Simulation summary

Compound  System  Method  Remark  Initial-state O 1s binding-energy shift (relative to its element's mean in the defect-free film) [eV]  Initial-state O 1s binding-energy shift (relative to the same atom without the defect) [eV]
amorphous In-Ga-Zn-O (In:Ga:Zn = 2:1:3)  O atom (bonded to 1 Ga and 3 Zn; 3.13 Å from the defect) at an O vacancy (charge 0; the missing O was bonded to 1 In and 2 Zn; nearest metals Zn at 1.2 Å, In at 1.8 Å, Zn at 2.5 Å, Zn at 3.3 Å and Zn at 3.3 Å)  r2SCAN meta-GGA  not checked against measurements; a learned potential made the glass; with the core hole its sign may differ  0.61  0.16
amorphous In-Ga-O with In:Ga = 1:2  O atom (bonded to 2 In and 1 Ga; 2.77 Å from the defect) at an O vacancy holding one H (charge -1; as H on metal; the missing O was bonded to 2 Ga; nearest metals Ga at 1.4 Å, Ga at 1.7 Å, Ga at 2.6 Å, In at 2.9 Å and In at 3.5 Å)  r2SCAN meta-GGA  not checked against measurements; a learned potential made the glass; metals trap two of the electrons, and in HSE06 such forms are almost never as stable as charge +1; without the cell's charged background, about 0.2 eV higher per unit of positive charge; with the core hole its sign may differ  -0.53  -0.19
amorphous In-Ga oxide (In:Ga = 2:1)  O atom (bonded to 2 In and 1 Ga; 3.10 Å from the defect) at an O vacancy (charge +2; the missing O was bonded to 4 In; nearest metals In at 2.3 Å, In at 2.4 Å, In at 2.5 Å, In at 2.8 Å and In at 3.0 Å)  r2SCAN meta-GGA  not checked against measurements; a learned potential made the glass; without the cell's charged background, about 0.2 eV higher per unit of positive charge; with the core hole its sign may differ  0.25  0.13
amorphous In-Zn-O with In:Zn = 2:1  O atom (bonded to 3 In and 1 Zn; 3.70 Å from the defect) at an O vacancy (charge 0; the missing O was bonded to 4 In; nearest metals In at 1.4 Å, In at 2.0 Å, In at 2.4 Å, In at 2.8 Å and Zn at 3.7 Å)  r2SCAN meta-GGA  not checked against measurements; a learned potential made the glass; with the core hole its sign may differ  0.18  -0.04
amorphous Ga-Zn-O with Ga:Zn = 5:1  O atom (bonded to 2 Ga; 3.60 Å from the defect) at an O vacancy (charge +2; the missing O was bonded to 2 Ga and 2 Zn; nearest metals Ga at 2.2 Å, Ga at 2.4 Å, Zn at 2.5 Å, Zn at 2.8 Å and Ga at 3.4 Å)  r2SCAN meta-GGA  not checked against measurements; a learned potential made the glass; without the cell's charged background, about 0.2 eV higher per unit of positive charge; with the core hole its sign may differ  -0.19  0.42
amorphous In-Ga-Zn-O (In:Ga:Zn = 2:3:1)  O atom (bonded to 1 Ga and 3 Zn; 3.02 Å from the defect) at interstitial H (charge -1; as a hydroxyl; nearest metals Zn at 2.3 Å, Zn at 2.4 Å, Ga at 2.5 Å, Ga at 2.6 Å and Zn at 2.7 Å)  r2SCAN meta-GGA  not checked against measurements; a learned potential made the glass; metals trap two of the electrons, and in HSE06 such forms are almost never as stable as charge +1; without the cell's charged background, about 0.2 eV higher per unit of positive charge; with the core hole its sign may differ  0.08  -0.35
amorphous Ga-Zn-O with Ga:Zn = 1:5  O atom (bonded to 3 Ga; 3.85 Å from the defect) at interstitial H (charge -1; as a hydroxyl; nearest metals Ga at 2.4 Å, Zn at 2.6 Å, Zn at 2.7 Å, Zn at 2.8 Å and Zn at 2.8 Å)  r2SCAN meta-GGA  not checked against measurements; a learned potential made the glass; metals trap two of the electrons, and in HSE06 such forms are almost never as stable as charge +1; includes a lasting rearrangement of the glass; without the cell's charged background, about 0.2 eV higher per unit of positive charge; with the core hole its sign may differ  0.37  0.04
amorphous In-Ga-O with In:Ga = 3:1  O atom (bonded to 4 In; 3.39 Å from the defect) at an O vacancy holding two H (charge +2; as one H on metal and a hydroxyl; the missing O was bonded to 3 In and 1 Ga; nearest metals In at 2.1 Å, Ga at 2.2 Å, In at 2.2 Å, In at 2.5 Å and In at 3.4 Å)  r2SCAN meta-GGA  not checked against measurements; a learned potential made the glass; without the cell's charged background, about 0.2 eV higher per unit of positive charge; with the core hole its sign may differ  -0.05  0.10
amorphous In2O3  O atom (bonded to 4 In; 2.75 Å from the defect) at an O vacancy holding one H (charge +1; as H on metal; the missing O was bonded to 4 In; nearest metals In at 2.1 Å, In at 2.1 Å, In at 2.4 Å, In at 2.5 Å and In at 3.5 Å)  r2SCAN meta-GGA  not checked against measurements; a learned potential made the glass; without the cell's charged background, about 0.2 eV higher per unit of positive charge; with the core hole its sign may differ  0.12  0.26
amorphous InGaZnO4 with a low mass density of 4.75 g cm⁻³  O atom (bonded to 1 In, 1 Ga and 1 Zn; to 1 In, 1 Ga and 2 Zn without the defect; 2.70 Å from the defect) at interstitial H (charge +1; as a hydroxyl; nearest metals Ga at 2.4 Å, Zn at 2.6 Å, In at 2.7 Å, Ga at 3.2 Å and Zn at 3.3 Å)  r2SCAN meta-GGA  not checked against measurements; a learned potential made the glass; includes a lasting rearrangement of the glass; without the cell's charged background, about 0.2 eV higher per unit of positive charge; with the core hole its sign may differ  0.07  0.40
amorphous In-Ga-Zn-O (In:Ga:Zn = 1:2:1)  O atom (neighbours Zn at 1.92 Å (which has 3 O), Ga at 2.00 Å (4 O), Zn at 2.10 Å (5 O), In at 2.11 Å (4 O); 2.46 Å from the defect) at an O vacancy holding one H (charge +1; as H on metal; the missing O was bonded to 1 In, 1 Ga and 1 Zn; nearest metals Ga at 1.8 Å, Zn at 2.3 Å, In at 2.6 Å, Ga at 3.2 Å and Zn at 3.3 Å)  r2SCAN meta-GGA  not checked against measurements; a learned potential made the glass; without the cell's charged background, about 0.2 eV higher per unit of positive charge; with the core hole its sign may differ  0.91  0.74
amorphous In-Ga-Zn-O (In:Ga:Zn = 10:1:1)  O atom (bonded to 4 In; 3.38 Å from the defect) at interstitial H (charge +1; as a hydroxyl; nearest metals In at 2.4 Å, In at 2.6 Å, In at 2.7 Å, In at 2.8 Å and In at 3.1 Å)  r2SCAN meta-GGA  not checked against measurements; a learned potential made the glass; without the cell's charged background, about 0.2 eV higher per unit of positive charge; with the core hole its sign may differ  0.04  0.02
amorphous In-Ga-Zn-O (In:Ga:Zn = 3:2:1)  O atom (bonded to 2 In and 2 Ga; 3.29 Å from the defect) at interstitial H (charge -1; as H on metal; nearest metals In at 1.8 Å, In at 2.2 Å, Ga at 3.0 Å, Zn at 3.6 Å and In at 3.7 Å)  r2SCAN meta-GGA  not checked against measurements; a learned potential made the glass; usually not the lowest form at this charge; includes a lasting rearrangement of the glass; without the cell's charged background, about 0.2 eV higher per unit of positive charge; with the core hole its sign may differ  0.53  0.24
amorphous Ga-Zn-O with Ga:Zn = 1:2  O atom (bonded to 4 Zn; 3.83 Å from the defect) at an O vacancy holding one H (charge -1; as H on metal; the missing O was bonded to 3 Ga; nearest metals Ga at 1.5 Å, Ga at 1.9 Å, Ga at 2.0 Å, Zn at 2.5 Å and Zn at 3.4 Å)  r2SCAN meta-GGA  not checked against measurements; a learned potential made the glass; it may ionize in a larger cell; metals trap two of the electrons, and in HSE06 such forms are almost never as stable as charge +1; without the cell's charged background, about 0.2 eV higher per unit of positive charge; with the core hole its sign may differ  -0.11  -0.15
amorphous Ga2O3  O atom (bonded to 3 Ga; to 4 Ga without the defect; 1.76 Å from the defect) at interstitial H (charge -1; as a hydroxyl; nearest metals Ga at 2.3 Å, Ga at 2.3 Å, Ga at 2.4 Å, Ga at 2.5 Å and Ga at 2.9 Å)  r2SCAN meta-GGA  not checked against measurements; a learned potential made the glass; metals trap two of the electrons; includes a lasting rearrangement of the glass; without the cell's charged background, about 0.2 eV higher per unit of positive charge; with the core hole its sign may differ  -0.16  0.09
amorphous Ga-Zn-O with Ga:Zn = 2:1  O atom (bonded to 3 Ga and 1 Zn; 3.09 Å from the defect) at interstitial H (charge -1; as a hydroxyl; nearest metals Ga at 2.4 Å, Ga at 2.6 Å, Ga at 2.8 Å, Ga at 2.9 Å and Ga at 3.1 Å)  r2SCAN meta-GGA  not checked against measurements; a learned potential made the glass; metals trap two of the electrons; without the cell's charged background, about 0.2 eV higher per unit of positive charge; with the core hole its sign may differ  0.64  0.11
amorphous In-Ga-Zn-O (In:Ga:Zn = 5:1:3)  O atom (bonded to 3 In; 3.31 Å from the defect) at an O vacancy with one H 2.5 Å away (charge -1; as H on metal; the missing O was bonded to 3 In and 1 Zn; the metals nearest to the vacant site are In at 1.6 Å, In at 1.8 Å, Zn at 2.7 Å, In at 2.7 Å and In at 3.3 Å)  r2SCAN meta-GGA  not checked against measurements; a learned potential made the glass; metals trap two of the electrons, and in HSE06 such forms are almost never as stable as charge +1; without the cell's charged background, about 0.2 eV higher per unit of positive charge; with the core hole its sign may differ  -0.63  -0.26
amorphous In-Ga-Zn-O (In:Ga:Zn = 1:1:4)  O atom (bonded to 2 In and 2 Zn; 2.98 Å from the defect) at an O vacancy with one H 3.6 Å away (charge -1; as H on metal; the missing O was bonded to 2 In and 2 Zn; the metals nearest to the vacant site are In at 1.8 Å, In at 2.1 Å, Zn at 2.3 Å, Zn at 2.4 Å and In at 3.5 Å)  r2SCAN meta-GGA  not checked against measurements; a learned potential made the glass; it may ionize in a larger cell; metals trap two of the electrons, and in HSE06 such forms are almost never as stable as charge +1; without the cell's charged background, about 0.2 eV higher per unit of positive charge; with the core hole its sign may differ  -0.56  0.09
amorphous In-Zn-O with In:Zn = 1:2  O atom (bonded to 1 In and 3 Zn; 3.32 Å from the defect) at an O vacancy holding two H (charge +2; as one H on metal and a hydroxyl; the missing O was bonded to 2 In and 2 Zn; nearest metals Zn at 1.9 Å, In at 2.4 Å, Zn at 2.7 Å, In at 2.7 Å and Zn at 3.1 Å)  r2SCAN meta-GGA  not checked against measurements; a learned potential made the glass; without the cell's charged background, about 0.2 eV higher per unit of positive charge; with the core hole its sign may differ  -0.01  -0.02
amorphous In-Ga-Zn-O (In:Ga:Zn = 1:3:6)  O atom (bonded to 1 Ga and 2 Zn; 2.94 Å from the defect) at an O vacancy (charge 0; the missing O was bonded to 2 Ga and 1 Zn; nearest metals Ga at 1.0 Å, Ga at 2.0 Å, Zn at 2.4 Å, Zn at 3.1 Å and Zn at 3.6 Å)  r2SCAN meta-GGA  not checked against measurements; a learned potential made the glass; with the core hole its sign may differ  -0.34  -0.20
amorphous In-Zn-O with In:Zn = 5:1  O atom (bonded to 4 In; 3.43 Å from the defect) at interstitial H (charge -1; as a hydroxyl; nearest metals Zn at 2.2 Å, In at 2.3 Å, In at 2.6 Å, In at 2.8 Å and In at 3.4 Å)  r2SCAN meta-GGA  not checked against measurements; a learned potential made the glass; it may ionize in a larger cell; metals trap two of the electrons, and in HSE06 such forms are almost never as stable as charge +1; without the cell's charged background, about 0.2 eV higher per unit of positive charge; with the core hole its sign may differ  -0.01  0.04
amorphous In-Ga-Zn-O (In:Ga:Zn = 1:4:1)  O atom (bonded to 3 Ga; 3.61 Å from the defect) at interstitial H (charge +1; as a hydroxyl; nearest metals Ga at 2.4 Å, Ga at 2.4 Å, Ga at 2.7 Å, In at 3.1 Å and Ga at 3.1 Å)  r2SCAN meta-GGA  not checked against measurements; a learned potential made the glass; without the cell's charged background, about 0.2 eV higher per unit of positive charge; with the core hole its sign may differ  -0.29  0.21
amorphous In-Ga-O with In:Ga = 1:1  O atom (bonded to 1 In and 2 Ga; 3.66 Å from the defect) at an O vacancy (charge 0; the missing O was bonded to 1 In and 2 Ga; nearest metals In at 1.5 Å, Ga at 1.8 Å, Ga at 2.5 Å, Ga at 3.0 Å and Ga at 3.6 Å)  r2SCAN meta-GGA  not checked against measurements; a learned potential made the glass; with the core hole its sign may differ  0.38  0.08
amorphous In-Ga-Zn oxide (In:Ga:Zn = 5:1:6)  O atom (bonded to 1 In, 1 Ga and 1 Zn; to 1 In, 1 Ga and 2 Zn without the defect; 3.40 Å from the defect) at interstitial H (charge -1; as a hydroxyl; nearest metals Zn at 2.2 Å, Zn at 2.4 Å, In at 2.5 Å, Zn at 2.7 Å and In at 2.7 Å)  r2SCAN meta-GGA  not checked against measurements; a learned potential made the glass; it may ionize in a larger cell; metals trap two of the electrons, and in HSE06 such forms are almost never as stable as charge +1; without the cell's charged background, about 0.2 eV higher per unit of positive charge; with the core hole its sign may differ  0.37  -0.52
amorphous In-Ga-Zn-O (In:Ga:Zn = 3:1:1)  O atom (bonded to 3 In; 2.93 Å from the defect) at an O vacancy with one H 3.9 Å away (charge +1; as H on metal; the missing O was bonded to 1 In and 3 Zn; the metals nearest to the vacant site are Zn at 2.0 Å, Zn at 2.1 Å, Zn at 2.4 Å, In at 2.5 Å and In at 3.0 Å)  r2SCAN meta-GGA  not checked against measurements; a learned potential made the glass; without the cell's charged background, about 0.2 eV higher per unit of positive charge; with the core hole its sign may differ  -0.18  -0.06
amorphous In-Ga-O with In:Ga = 1:5  O atom (bonded to 3 Ga; 2.81 Å from the defect) at an O vacancy holding one H (charge -1; as H on metal; the missing O was bonded to 4 Ga; nearest metals Ga at 1.4 Å, Ga at 1.8 Å, Ga at 2.3 Å, Ga at 2.5 Å and Ga at 3.3 Å)  r2SCAN meta-GGA  not checked against measurements; a learned potential made the glass; it may ionize in a larger cell; metals trap two of the electrons, and in HSE06 such forms are almost never as stable as charge +1; without the cell's charged background, about 0.2 eV higher per unit of positive charge; with the core hole its sign may differ  -0.66  -0.18
amorphous In-Ga-Zn-O (In:Ga:Zn = 2:1:1)  O atom (bonded to 2 Ga and 1 Zn; to 2 Ga and 2 Zn without the defect; 2.45 Å from the defect) at an O vacancy holding two H (charge +2; as one H on metal and a hydroxyl; the missing O was bonded to 1 In, 2 Ga and 1 Zn; nearest metals Ga at 1.7 Å, Zn at 2.0 Å, In at 2.2 Å, Ga at 2.9 Å and In at 3.8 Å)  r2SCAN meta-GGA  not checked against measurements; a learned potential made the glass; without the cell's charged background, about 0.2 eV higher per unit of positive charge; with the core hole its sign may differ  0.47  0.16
amorphous In-Ga-Zn-O (In:Ga:Zn = 4:1:1)  O atom (neighbours Ga at 1.86 Å (which has 4 O), Zn at 2.02 Å (4 O), In at 2.24 Å (5 O), In at 2.43 Å (6 O); 2.14 Å from the defect) at an O vacancy (charge +2; the missing O was bonded to 2 In and 1 Ga; nearest metals In at 2.0 Å, Ga at 2.1 Å, In at 2.7 Å, Zn at 3.1 Å and Ga at 3.1 Å)  r2SCAN meta-GGA  not checked against measurements; a learned potential made the glass; without the cell's charged background, about 0.2 eV higher per unit of positive charge; with the core hole its sign may differ  0.71  0.83